Calculated properties

gaseous RuS3, name: ruthenium trisulfide by ωB97M-V//ωB97X-D3(BJ) (remark: not checked against measurements) => vertical ionization potential 9.51 eV, electron affinity at the fixed neutral geometry 2.93 eV
gaseous ZnH(NHtBu), name: (tert-butylamido)hydridozinc by r2SCAN-D4//ωB97X-D3(BJ) (remark: not checked against measurements) => vertical ionization potential 7.85 eV, adiabatic ionization energy 7.67 eV
gaseous MnO3Cl, name: chlorotrioxomanganese by B2GP-PLYP-D3(BJ)//ωB97X-D3(BJ) (remark: not checked against measurements; the double hybrid and the other functionals disagree) => vertical ionization potential 17.81 eV, adiabatic ionization energy (rearranged cation) 15.71 eV, electron affinity at the fixed neutral geometry 1.46 eV
gaseous SiMeCl3, name: trichloro(methyl)silane by PBE0-D3(BJ)//ωB97X-D3(BJ) (remark: not checked against measurements) => vertical ionization potential 11.15 eV, adiabatic ionization energy 10.58 eV, vertical electron detachment energy of the anion 2.53 eV
gaseous HfF2(NMe2)2, name: bis(dimethylamido)difluorohafnium by B2GP-PLYP-D3(BJ)//ωB97X-D3(BJ) (remark: not checked against measurements) => vertical ionization potential 8.40 eV, adiabatic ionization energy 7.72 eV
gaseous SiH2F(NsBu2), name: (di-sec-butylamino)fluorosilane by r2SCAN-D4//ωB97X-D3(BJ) (remark: not checked against measurements) => vertical ionization potential 8.14 eV, adiabatic ionization energy 7.67 eV
gaseous RuCp, name: (cyclopentadienyl)ruthenium by r2SCAN-D4//ωB97X-D3(BJ) => vertical ionization potential 5.75 eV
gaseous GeF3Br, name: bromotrifluorogermane by PBE0-D3(BJ)//ωB97X-D3(BJ) => vertical ionization potential 12.25 eV
gaseous Bi(NH2), name: amidobismuth by CCSD(T)//ωB97X-D3(BJ) (remark: not checked against measurements) => vertical ionization potential 7.40 eV, adiabatic ionization energy 7.31 eV, electron affinity at the fixed neutral geometry 0.84 eV, adiabatic electron affinity 0.97 eV, vertical electron detachment energy of the anion 0.96 eV
gaseous W(C2Me2)(CO)4, name: (2-butyne)tetracarbonyltungsten by B2GP-PLYP-D3(BJ)//ωB97X-D3(BJ) (remark: not checked against measurements) => vertical ionization potential 7.62 eV, adiabatic ionization energy 7.44 eV, electron affinity at the fixed neutral geometry 0.42 eV, adiabatic electron affinity 0.86 eV, vertical electron detachment energy of the anion 1.85 eV
gaseous TeOF4, name: tetrafluorooxotellurium by r2SCAN-D4//ωB97X-D3(BJ) (remark: not checked against measurements) => vertical ionization potential 12.56 eV, adiabatic ionization energy 11.72 eV, electron affinity at the fixed neutral geometry 2.19 eV, vertical electron detachment energy of the anion 4.94 eV
gaseous BEt, name: ethylboron by r2SCAN-D4//ωB97X-D3(BJ) (remark: this method's mean absolute error is over its lab check's limit) => vertical ionization potential 8.18 eV
gaseous AlOF, name: fluorooxoaluminium by PBE0-D3(BJ)//ωB97X-D3(BJ) (remark: not checked against measurements) => vertical ionization potential 10.41 eV, adiabatic ionization energy 10.16 eV, electron affinity at the fixed neutral geometry 1.20 eV, adiabatic electron affinity 1.71 eV, vertical electron detachment energy of the anion 2.40 eV
gaseous [NbCl5]2, name: niobium pentachloride dimer by B2GP-PLYP-D3(BJ)//ωB97X-D3(BJ) (remark: not checked against measurements) => vertical ionization potential 10.77 eV, adiabatic ionization energy 9.71 eV, electron affinity at the fixed neutral geometry 3.11 eV, adiabatic electron affinity 3.58 eV, vertical electron detachment energy of the anion 3.80 eV
gaseous RhI(CO)3, name: tricarbonyliodorhodium by r2SCAN-D4//ωB97X-D3(BJ) (remark: not checked against measurements) => vertical ionization potential 8.63 eV, adiabatic ionization energy 8.62 eV, adiabatic electron affinity 2.00 eV
gaseous SiH(OEt)2, name: diethoxohydridosilicon by CCSD(T)//ωB97X-D3(BJ) (remark: not checked against measurements) => vertical ionization potential 7.50 eV, adiabatic ionization energy 6.14 eV, electron affinity at the fixed neutral geometry 0.45 eV, adiabatic electron affinity 1.35 eV, vertical electron detachment energy of the anion 2.09 eV
gaseous CoBr(CO)2, name: bromodicarbonylcobalt by CCSD(T)//ωB97X-D3(BJ) (remark: not checked against measurements) => vertical ionization potential 8.92 eV, adiabatic ionization energy 8.63 eV, electron affinity at the fixed neutral geometry 1.53 eV, adiabatic electron affinity 2.09 eV, vertical electron detachment energy of the anion 2.22 eV
gaseous GeCp2, name: bis(cyclopentadienyl)germanium by PBE0-D3(BJ)//ωB97X-D3(BJ) (remark: not checked against measurements) => vertical ionization potential 7.74 eV, adiabatic IE to a weakly bound cationic complex of fragments 7.23 eV, electron affinity (adiabatic, anion rearranged) 0.23 eV, anion vertical detachment energy (after anion rearrangement) 1.29 eV
gaseous BEtCl, name: chloro(ethyl)boron by CCSD(T)//ωB97X-D3(BJ) (remark: not checked against measurements) => vertical ionization potential 7.87 eV, electron affinity at the fixed neutral geometry 0.18 eV, adiabatic electron affinity 0.78 eV, vertical electron detachment energy of the anion 1.25 eV
gaseous AuH, name: gold monohydride by ωB97M-V//ωB97X-D3(BJ) (remark: not checked against measurements) => vertical ionization potential 9.93 eV, adiabatic ionization energy 9.93 eV, electron affinity at the fixed neutral geometry 0.60 eV, adiabatic electron affinity 0.67 eV, vertical electron detachment energy of the anion 0.73 eV
gaseous MgF2, name: magnesium difluoride by r2SCAN-D4//ωB97X-D3(BJ) (remark: this method's mean absolute error is over its lab check's limit) => vertical ionization potential 12.45 eV
gaseous Pt(allyl)2, name: bis(allyl)platinum by r2SCAN-D4//ωB97X-D3(BJ) (remark: not checked against measurements) => vertical ionization potential 7.68 eV, adiabatic ionization energy 7.33 eV
gaseous CoOCl2, name: dichlorooxocobalt by ωB97M-V//ωB97X-D3(BJ) (remark: not checked against measurements) => vertical ionization potential 11.61 eV, electron affinity at the fixed neutral geometry 4.01 eV
gaseous SiH2Cl2, name: dichlorosilane (DCS) by B2GP-PLYP-D3(BJ)//ωB97X-D3(BJ) => vertical ionization potential 11.58 eV, adiabatic ionization energy 11.22 eV, adiabatic electron affinity 0.24 eV
gaseous Sn(nBu)Cl3, name: butyltrichlorotin by ωB97M-V//ωB97X-D3(BJ) (remark: not checked against measurements) => vertical ionization potential 10.60 eV, adiabatic ionization energy 9.75 eV, electron affinity at the fixed neutral geometry 0.16 eV, adiabatic electron affinity 1.72 eV, vertical electron detachment energy of the anion 3.23 eV
gaseous B(SH), name: (sulfanyl)boron by r2SCAN-D4//ωB97X-D3(BJ) (remark: not checked against measurements) => vertical ionization potential 8.91 eV, adiabatic ionization energy 8.77 eV, electron affinity at the fixed neutral geometry 0.43 eV, adiabatic electron affinity 0.77 eV, vertical electron detachment energy of the anion 0.89 eV
gaseous ScCl2(OMe), name: dichloro(methoxo)scandium by ωB97M-V//ωB97X-D3(BJ) (remark: not checked against measurements) => vertical ionization potential 10.86 eV, adiabatic ionization energy 10.08 eV, electron affinity at the fixed neutral geometry 0.94 eV, adiabatic electron affinity 1.24 eV, vertical electron detachment energy of the anion 1.46 eV
gaseous W(SiMe3)F5, name: pentafluoro(trimethylsilyl)tungsten by r2SCAN-D4//ωB97X-D3(BJ) (remark: not checked against measurements) => vertical ionization potential 9.33 eV, adiabatic ionization energy (rearranged cation) 6.98 eV, electron affinity at the fixed neutral geometry 1.69 eV, adiabatic electron affinity 2.39 eV, vertical electron detachment energy of the anion 3.00 eV
gaseous GeMe2Br, name: bromodimethylgermanium by CCSD(T)//ωB97X-D3(BJ) (remark: not checked against measurements) => vertical ionization potential 7.91 eV, adiabatic ionization energy 6.88 eV, electron affinity at the fixed neutral geometry 1.35 eV, adiabatic electron affinity 2.17 eV, vertical electron detachment energy of the anion 2.78 eV
gaseous PMe3, name: trimethylphosphine by ωB97M-V//ωB97X-D3(BJ) => vertical ionization potential 8.52 eV
gaseous SnOCl, name: chlorooxotin by r2SCAN-D4//ωB97X-D3(BJ) (remark: not checked against measurements) => vertical ionization potential 10.05 eV, adiabatic ionization energy (rearranged cation) 8.86 eV, electron affinity at the fixed neutral geometry 2.77 eV, adiabatic electron affinity 3.15 eV, vertical electron detachment energy of the anion 3.39 eV
gaseous As(SiH3)3, name: tris(silyl)arsine by ωB97M-V//ωB97X-D3(BJ) (remark: not checked against measurements) => vertical ionization potential 9.27 eV, adiabatic ionization energy 8.10 eV, adiabatic electron affinity 0.00 eV, vertical electron detachment energy of the anion 1.53 eV